ZrRuAl (space group Cmcm)
functional: DFT (PBEsol)
B0: 166 GPa